Calculated properties

VI2 (space group Pnma) / PBE+D3 / cell volume per atom 29.6 Å³/atom
Cs2AuF5 (space group C2/m) / r2SCAN / cell volume per atom 21.3 Å³/atom